Calculated properties

## surface reaction CH2CHCHC_ads → CHCHCHC_ads + H_ads on single-crystal Ru(10-11)
RPBE//rev-vdW-DF2 results
activation barrier relative to the adsorbed reactant: 0.39 eV

## Mo(CO)₄(ads) → Mo(CO)₃(ads) + CO(ads) on Mo(111)
r2SCAN+rVV10//rev-vdW-DF2 results
remark: the same calculation in rev-vdW-DF2 missed its lab check
activation barrier relative to the adsorbed reactant: 0.07 eV

## BN* + * → B* + N* on Rh(211), with * a surface site
r2SCAN+rVV10//rev-vdW-DF2 results
remark: the same calculation in rev-vdW-DF2 missed its lab check; the slab's lower magnetic state isn't used
activation barrier relative to the adsorbed reactant: 1.22 eV